Calculated properties

Calculations on C on Ga's site at the intrinsic stacking fault on (111) in gallium(III) phosphide (#216) (charge +1) with r2SCAN (VASP) yield a carbon Bader net charge at the nearest site to the fault plane of -1.0 e, a distance from C on the site closest to the fault plane to its nearest P neighbor of 1.984 Å, a C off-site displacement (site nearest the fault plane) of 0.03 Å, a carbon Bader net charge away from the fault (bulk-like site) of -1.0 e, a distance from C to its nearest P neighbor in the bulk-like region far from the fault of 1.990 Å and an off-site shift Δr(C) at a site remote from the fault of 0.00 Å. Calculations on a C atom (in C6H16HfN2; bonded to 3 H and N; one of 2 alike) of the adsorbed product of the step O-H* + O-Hf(NEtMe)3* → (O)2Hf(NEtMe)2* + HNEtMe (earlier: Hf(NEtMe)4 binds at O-H and loses NEtMe as HNEtMe) on (101) surface of α-cristobalite SiO₂ with a single-silanol density of 4.9 nm⁻² (coverage 0.61 per nm²) with r2SCAN on r2SCAN+rVV10 geometries (remark: the product may have lower forms) yield a ground-state Bader charge of C of 0.33 e, a Bader atomic charge q(C) in the core-hole final state, hole charge counted of -0.76 e, a gain in QTAIM electron population of the adsorbate due to the core hole (exaggerates the charge transfer) of 0.11 and an initial-state ΔBE(C 1s) range across like atoms (max − min) of 0.19 eV.